Simulation summary

We ran r2SCAN on BeGaSiN3 (C222) and found that its net magnetization is 0.00 Bohr magnetons per atom.

We ran r2SCAN on SnGeO3 (P-31m, trigonal) and found that its net magnetization is 0.00 Bohr magnetons per atom.

We ran r2SCAN+rVV10 on Hg2(S2)(SO4) (C2, monoclinic) and found that its net magnetization is 0.00 Bohr magnetons per atom.

We ran r2SCAN+rVV10 on HfZr2Ge3Sb2Te (P4/nmm, tetragonal) and found that its net magnetization is 0.00 Bohr magnetons per atom.

When La3GaC (Pnma, orthorhombic) is calculated with r2SCAN, the net magnetization is 0.00 Bohr magnetons per atom.

When CaBiZnO2(AsO4) (Pnma) is calculated with r2SCAN, the net magnetization is 0.00 Bohr magnetons per atom.

When alpha-Rh2As is calculated with r2SCAN+rVV10, the net magnetization is 0.00 Bohr magnetons per atom.

When CaMgPO3N (Pnma, orthorhombic) is calculated with r2SCAN, the net magnetization is 0.00 Bohr magnetons per atom.

When Ca3HgO2(O2)2 (C2, monoclinic) is calculated with HSEsol, the net magnetization is 0.00 Bohr magnetons per atom.

When LiPtTe (P-3m1, trigonal) is calculated with r2SCAN+D4, the net magnetization is 0.00 Bohr magnetons per atom.

We ran r2SCAN on Zr8GeSi7 (C2, monoclinic) and found that its net magnetization is 0.00 Bohr magnetons per atom.

When SnSO4 (Pnma, orthorhombic) is calculated with HSEsol, the net magnetization is 0.00 Bohr magnetons per atom.

We ran r2SCAN+rVV10 on GeN (P6_3/mmc, hexagonal) and found that its net magnetization is 0.00 Bohr magnetons per atom.

We ran r2SCAN on Co5Pt4Ga3 (C2/m, monoclinic) and found that its net magnetization is 0.69 Bohr magnetons per atom.

We ran r2SCAN on LiTlBa2Mg4W2O8(PO4)4 (R3, rhombohedral) and found that its net magnetization is 0.00 Bohr magnetons per atom.

When Mg10GeTe12 (P3, trigonal) is calculated with r2SCAN, the net magnetization is 0.00 Bohr magnetons per atom.

When Nb2PSe2 (R-3m) is calculated with r2SCAN (remark: the magnetic order is undecided), the net magnetization is 0.04 Bohr magnetons per atom.

We ran HSE06 on Ca17PbO18 (P4/mmm, tetragonal) and found that its net magnetization is 0.00 Bohr magnetons per atom.

We ran r2SCAN on NaReN2 (P2_1/m, monoclinic) and found that its net magnetization is 0.00 Bohr magnetons per atom.

We ran r2SCAN on Mn2Co3Pt7 (P-3m1, trigonal) and found that its net magnetization is 1.30 Bohr magnetons per atom.

We ran r2SCAN on Rh3Al4 (Cmmm) and found that its net magnetization is 0.00 Bohr magnetons per atom.

We ran r2SCAN on BaCaLa6Cu4N8 (Amm2, orthorhombic) and found that its net magnetization is 0.00 Bohr magnetons per atom.

When PdInSb (P4/nmm, tetragonal) is calculated with r2SCAN, the net magnetization is 0.00 Bohr magnetons per atom.

When Ca3CdO4 (I4/mmm) is calculated with r2SCAN+rVV10, the net magnetization is 0.00 Bohr magnetons per atom.